Sc$_8$Pt$_7$ (R-3, No. 148)
functional: a learned potential, which relaxed it where DFT didn't
MLIP-optimized volume: 19.55 Å³ per atom
E$_{form}$ (relaxed and evaluated with an ML potential): -1.091 eV atom⁻¹
distance to the convex hull for the structure optimised solely with a machine-learnt potential: 108 meV/atom